Simulation summary

| formula | symmetry | system | method | remark | result | experiment |
|---|---|---|---|---|---|---|
| Fe-Pt-Ni compound FePt4Ni4 | I4/mmm, tetragonal | - | MACE-MPA-0 (machine-learned potential) | without LO-TO splitting | highest zone-center phonon 242 cm⁻¹ | - |
| ordered In0.875Ga0.125As0.625Sb0.375 | Pm, monoclinic | point defect Se_As (site 4 of 5), 1 in 10 | PET-MAD-S 1.6 (machine-learned potential) | - | substitution energy -0.3 eV | - |
| Pd-Bi compound Pd2Bi | Cmc2_1, orthorhombic | (010) face, 18.2 Å film | DFT (PBEsol) | - | calculated band gap 0.0 eV | bulk Pd2Bi (phase not stated): band gap = 0 eV (a metal, no gap) |
| Zr-In-Pb compound Zr5InPb3 | P6_3/mcm, hexagonal | point defect Mo_Zr (7-fold site), 1 in 20 | hybrid DFT (HSE06) | - | density of states within about 0.4 eV of the Fermi level 0.486 states/eV per atom | - |
| Cd2HgSSe2 | P3m1, trigonal | point defect Sb_Se (next to 1 Cd and 3 Hg), 1 in 8 | hybrid DFT (HSE06) | doubtful: it includes the strain energy of another functional's geometry | substitution energy 1.8 eV | - |
| Co-Ir-Pt-Al compound CoIrPt4Al8 | C2/m, monoclinic | - | MACE-MPA-0 (machine-learned potential) | - | formation energy -0.9 eV per atom | - |
| lanthanum scandium germanide La3Sc2Ge3 | P6_3/mcm, hexagonal | point defect Lu_Sc, 1 in 8 | hybrid DFT (HSE06) | doubtful: it includes the strain energy of another functional's geometry | substitution energy -0.1 eV | - |
| Ge4Se3S | Cm | - | rev-vdW-DF2 | - | volume 25 Å³ per atom | - |